First-principles data

When rhombohedral CoMo$_{2}$PtSi$_{2}$ (R$\bar{3}$m, no. 166) is calculated with DFT (LDA), the V/N is 15 A^3/atom.

We ran TPSS on cubic CuSe (Fm$\bar{3}$m, no. 225) and found that its near-Fermi-level density of states (DOS, window half-width ≈ 0.2 eV) is 0.509 states/eV per atom and its Fermi-surface average of v$_{F}$ is 8.346 10⁵ m/s.

When orthorhombic As$_{2}$MgSi (Pna2$_{1}$, no. 33) is calculated with PET-OMat-S (machine-learned potential), the E$_{form}$ is -0.3 eV atom⁻¹.

We ran PBE0@PBE on trigonal ordered Hg$_{0.5}$Zn$_{0.5}$S (P3m1, no. 156) (+0.8% biaxial strain parallel to (0001)) and found that its theoretical E$_{gap}$ is 2.0 eV.

We ran DFT-PBE on rhombohedral Mg$_{2}$O$_{6}$SiTi (R3, no. 146) ([0001] axis strained uniaxially by +2%) and found that its elastic strain energy is 3.093 meV/atom and its axial stress under uniaxial loading (tensile positive) is 5.064 GPa.

When HgCdSTe (R3m) is calculated with PET-OMat-S (machine-learned potential), the stiffness matrix element C44 is 10.46 GPa.

We ran DFT-PBEsol on monoclinic ordered In$_{0.5}$Ga$_{0.5}$AlO$_{3}$ (Cm, no. 8) and found that its theoretical E$_{gap}$ is 2.6 eV.

When orthorhombic ordered Ta$_{0.5}$Nb$_{0.5}$N (Pmma, no. 51) is calculated with DFT-PBEsol (remark: without LO-TO splitting), the highest optical phonon frequency at Γ is 669 cm-1.